First-principles data

compound; symmetry; system; functional; remark; result
TiCr2; Fd-3m; Sn substituting for Ti, 1 in 8; r2SCAN+SOC; -; near-Fermi-level density of states (DOS, window half-width ≈ 0.4 eV) 0.655 states/eV per atom
low-pressure Mg3BN3; -; point defect As_N (5-fold site), 1 in 24; PET-OMat-S (machine-learned potential); -; substitutional energy 3.07 eV
Au5Sb3; Pmm2; -; DFT-PBEsol; -; "lattice parameter a 7.594 angstrom; unit-cell parameter b 7.597 angstrom; cell parameter along the c axis 2.950 angstrom"
Hf2VCN2; P3m1; (11-20) surface, 4.7 Å film; DFT-PBEsol; -; WF 3.48 eV
InCu3O2; Cmce; (010) surface, 11.0 Å film; GAM; -; CBM depth below vacuum 3.99 eV
Zn7S5Te2; Cm; -; SevenNet-0 (machine-learned potential); -; formation energy per atom -0.67 eV/atom
Ti4Fe2Ir4Pd2ZnGa3; Fmm2; -; DFT (r2SCAN); -; "calculated density 11.61 g cm⁻³; mean distance to the closest neighbouring atom 2.601 angstrom; lattice parameter a 8.234 angstrom; unit-cell parameter b 8.249 angstrom; cell parameter along the c axis 13.14 angstrom; mean bond length at the Zn site for 14-fold coordination 2.810 angstrom"
HfTi4NbN6; Pm; point defect V_N⁰ (next to 1 Hf and 5 Ti), 24-atom cell; HISS; -; near-Fermi-level density of states (DOS, window half-width ≈ 0.4 eV) 0.300 states/eV per atom
Na2TlAs; P2_1/m; point defect H_i⁰, 32-atom cell, from the pure elements; MS0; doubtful: it includes the strain energy of another functional's geometry; ΔEf 0.49 eV
Fe4IrCoSi2; P-4m2; point defect Sn_Si, 1 in 8; vdW-DF-cx; doubtful: it includes the strain energy of another functional's geometry; substitutional energy 1.78 eV
orthorhombic CaZrO3; Pnma; -; DFT (r2SCAN); -; "harmonic average of the effective mass of holes over crystal directions 0.900 mₑ; median photon energy of the optical transitions 8.759 eV"
VCo3; -; slab cut parallel to the (0001) plane, about 14 Å thick, with Fe for the outermost Co; optB88-vdW; doubtful; WF 5.12 eV
CsNa2TaSe4; I-42m; -; MACE-MPA-0 (machine-learned potential); -; "C44 8.09 GPa; max. Γ phonon freq. (computed cell) 266.4 cm-1; Poisson's ratio (Hill) 0.318; isotropic aggregate VP 2.675 km/s; transverse sound velocity vt of the polycrystalline aggregate 1.383 km/s; Debye temperature derived from elastic moduli 141.6 K"
TcCl3; C2/m; sheet, 1 layer; HSE06+D3(BJ); doubtful; calculated direct gap Eg,dir 1.155 eV
CaV2O5; Pmmn; point defect Se_V, 1 in 8; DFT (r2SCAN); -; "net spin magnetisation per cell 1.003 μ_B; highest spin magnetic moment among all atomic sites 1.019 μ_B"
Ca2Au3Al4Si2; Cmmm; (110) surface, 4.1 Å film; MACE-MPA-0 (machine-learned potential); -; surface energy 0.95 J/m²